Compound  Space group  Method  Volumetric mass density [g/cc]  Energy above the lowest-energy combination of other phases [meV per atom]  Atomization energy per atom [eV atom⁻¹]  Density of states at the Fermi level [per eV per atom]
hexagonal Hf3C2S  No. 194  r2SCAN  11.61  -7  7.57  0.15